Computed values

formula & case & method & remark & result \\
\hline
W (110), bare & reaction Hf(NMe2)4 → C8H23HfN4* + H* (by C-H scission; Hf(NMe2)4 = tetrakis(dimethylamido)hafnium) at a full inhibitor layer of methanethiol (bound by MeSH → CH3S* + ½ H2; 8.1 per nm²), less one molecule per cell,, slab cell with a surface area of 1.48 nm² & r2SCAN+rVV10 & an unconfirmed saddle; the reference layer relaxed to a lower form & reacting C-H distance at the transition state 1.75 Å; reacting H-W distance at the transition state 2.05 Å; reacting C-W distance at the transition state 3.42 Å \\
Ru (0001), bare & reaction Ru(EtCp)2 → C14H17Ru* + H* (by C-H scission; Ru(EtCp)2 = bis(ethylcyclopentadienyl)ruthenium) at a full inhibitor layer of iodoethane (bound by EtI → C2H4* + I* + ½ H2; 2.5 per nm²), less one molecule per cell,, slab cell with a surface area of 1.57 nm² & r2SCAN+rVV10 & - & reacting C-H distance at the transition state 1.52 Å; reacting H-Ru distance at the transition state 3.14 Å; reacting C-Ru distance at the transition state 2.70 Å \\